{"compound": "BaAlGaSe4", "space_group": "Ama2", "system": "+3% uniaxial strain along [001]", "method": "DFT-HSE06", "calculated minimum vertical band gap [eV]": 3.486}
{"compound": "MoCo5", "space_group": "P-62m", "method": "PET-OMat-S (machine-learned potential)", "remark": "without LO-TO splitting", "highest phonon wavenumber at q = 0 (without LO–TO splitting) [cm^-1]": 265}